First-principles data

compound; space group; system; functional; calculated direct band gap [eV]; experiment
HfO2; Pca21; -; PBEsol; 4.557; HfO2 (phase not stated): smallest direct gap 5.9 eV
ordered Ge1.5Si1.5N4; Pm; -0.5% (100) biaxial strain; HSE06@PBE; 4.949; -